DFT results

With DFT (LDA), we obtain for K3RbBeP2 [R3m] a mixing energy relative to Rb4BeP2 and K4BeP2 in the R-3m structure of 5.737 meV atom⁻¹.